CdLi2Si (Fm-3m, No. 225) by DFT (PBEsol) -> elastic modulus C44 54.23 GPa, isotropic Poisson ratio (VRH) 0.320
Hg3Zn3SSe5 (P3m1) by PET-MAD-S 1.6 (machine-learned potential) -> elastic modulus C44 16.64 GPa, isotropic Poisson ratio (VRH) 0.338, longitudinal sound velocity vl (polycrystalline) 3.465 km s⁻¹, polycrystalline shear wave velocity 1.714 km s⁻¹, ΘD (elastic) 194.5 K